DFT results

| crystal | system | theory | remark | E_ads for reactive adsorption from the gas phase (negative if exothermic) [eV] |
|---|---|---|---|---|
| F₂ adsorbed on the bare (111) facet of Pt | coverage 0.94 per nm², reacted: split into 2 × F (on Pt), 1 F-F bond opened | r2SCAN+rVV10 | this method missed its lab check | -4.14 |